Compound	Symmetry	System	Functional	Result
VFeF6	R-3	-1% biaxial strain parallel to (0001)	DFT (PBEsol)	lowest zone-centre optic mode frequency (negative when imaginary) 61.36 cm^-1
MgAgSe2O6	C2/m	-1.2% [100] uniaxial strain	r2SCAN meta-GGA	lowest zone-centre optic mode frequency (negative when imaginary) 100.0 cm^-1
AlNiCu2	Pmm2	-	PET-OMat-S (machine-learned potential)	lowest zone-centre optic mode frequency (negative when imaginary) 149.1 cm^-1
RbBrCl2	R-3m	-	DFT-LDA	lowest zone-centre optic mode frequency (negative when imaginary) 67.24 cm^-1; direction-averaged optical dielectric constant 3.739; n_avg (long-wavelength limit, mean over directions) 1.934; optical anisotropy Δn (n_e − n_o) 0.638
Ti3Se2	I4/mmm	with the lattice vectors of Hf3Se2	rVV10	lowest zone-centre optic mode frequency (negative when imaginary) 63.40 cm^-1
WSi	P213	-	HSE12s	lowest zone-centre optic mode frequency (negative when imaginary) 69.19 cm^-1
Ba2BiTaO6	R-3	-2% biaxial strain in the (10-10) plane	r2SCAN meta-GGA	lowest zone-centre optic mode frequency (negative when imaginary) 72.65 cm^-1; direction-averaged optical dielectric constant 5.176; n_avg (long-wavelength limit, mean over directions) 2.275
D022 HfAl3	-	-	HISS	lowest zone-centre optic mode frequency (negative when imaginary) 137.4 cm^-1
Cd5Sn3Se8	R-3m	-1.5% biaxial strain in the (0001) plane	r2SCAN meta-GGA	lowest zone-centre optic mode frequency (negative when imaginary) 43.39 cm^-1
Ag3Pt	I4/mmm	-	DFT (PBEsol)	lowest zone-centre optic mode frequency (negative when imaginary) 116.4 cm^-1; basal-plane ρ_e-ph at 300 K 2.546 μΩ-cm; 300 K lattice-scattering resistivity along c 2.383 μΩ-cm; dimensionless electron–phonon coupling λ_el-ph 0.098; electronic mean free path ℓ at 300 K 46.80 nm
cubic antiperovskite Mg3NSb	-	at p = 4 GPa	DFT (PBEsol)	lowest zone-centre optic mode frequency (negative when imaginary) 167.5 cm^-1; Tr(κ_L)/3 at 300 K 10.21 W/(m·K); κ_l,avg (300 K, no isotope scattering) 10.54 W/(m·K)
Cd2TlPN4	Pmn21	-	DFT (PBEsol)	lowest zone-centre optic mode frequency (negative when imaginary) 67.45 cm^-1